{"formula": "ordered BeTe0.75Se0.25", "sg": "Amm2", "xc": "GFN1-xTB (tight binding)", "average volume per atom [Å^3/atom]": 21}
{"formula": "Cu2NiO2", "sg": "P-3m1", "xc": "CHGNet 0.3.0 (machine-learned potential)", "remark": "doubtful: it relaxed to a cell whose proportions differ from the given one's by over 8%", "average volume per atom [Å^3/atom]": 10}
{"formula": "KAuI2", "sg": "P63/mmc", "xc": "PET-MAD-S 1.6 (machine-learned potential)", "remark": "doubtful: it relaxed to a cell whose proportions differ from the given one's by over 8%", "average volume per atom [Å^3/atom]": 53}
{"formula": "MgHg2Zn3Te6", "sg": "P3m1", "xc": "PBEsol", "average volume per atom [Å^3/atom]": 31}
{"formula": "ordered Mg0.25Cd0.75Te", "sg": "Amm2", "xc": "PET-OMat-S (machine-learned potential)", "average volume per atom [Å^3/atom]": 36}
{"formula": "LiNa5TePo2", "sg": "Imm2", "xc": "r²SCAN", "average volume per atom [Å^3/atom]": 32}
{"formula": "AgCaSeCl", "sg": "R-3m", "xc": "HSE06+D3", "average volume per atom [Å^3/atom]": 25}
{"formula": "AlCdCl4", "sg": "P-1", "xc": "rVV10", "average volume per atom [Å^3/atom]": 27}